First-principles data

Crystal & Space group & Case & Theory & Remark & Volume [Å³/atom] \\
\hline
Sc$_2$In$_2$AlN$_5$ & R$\bar{3}$m & R$\bar{3}$m atomic arrangement with 0% mixed pairs & GGA-PBEsol & - & 11.2 \\
Y$_4$Sb$_3$Bi & Pmmm & - & GGA-PBEsol & - & 29.1 \\
CoZn$_6$Pd & P4/mmm & P = 20 GPa & GGA-PBEsol & - & 11.7 \\
LaYScGaC & Pmmm & ε$_{biax}$ = -0.8% in the (001) plane & PET-OMat-S (machine-learned potential) & - & 22.7 \\
BaScB2O6 & R-3 & - & GGA-PBEsol & - & 12.9 \\
InGaAl8As4P6 & Pm & +1.5% biaxial strain in the (001) plane & GGA-PBEsol & - & 22.3 \\
Ti$_4$N$_2$O$_5$ & I4cm & - & r2SCAN+D3(BJ)-ATM & - & 9.7 \\
Au$_3$NbS$_3$Se & R3m & - & GGA-PBEsol & doubtful & 25.3 \\
MnPb$_3$S$_2$Te$_2$ & R$\bar{3}$m & - & GGA-PBEsol & - & 26.7 \\
HfZrTi$_2$Nb$_4$Ge$_4$ & Amm2 & uniaxial strain ε = +1% along [100] & MACE-MPA-0 (machine-learned potential) & - & 18.1 \\
NbPt2Al & Fm-3m & - & r²SCAN & - & 16.0 \\
C4H14F2CoN2O6 & P21/c & - & HSE06 & - & 8.8 \\
TaNb3N4 & P21/m & at 6 GPa & GGA-PBEsol & doubtful: the cells may differ in a second way, such as a distortion that only some of them made, so their differences needn't come from the stated change & 10.3 \\
Cs$_2$NbCl$_4$I$_2$ & I4/mmm & - & r2SCAN+SOC & - & 35.9 \\
BaAl$_2$ZrO$_6$ & P2$_1$/c & ε$_{biax}$ = -1.2% in the (001) plane & r²SCAN & - & 13.5 \\
H$_2$V$_2$O$_5$ & C2/m & ε$_{biax}$ = +1.2% in the (001) plane & GGA-PBEsol & - & 9.2 \\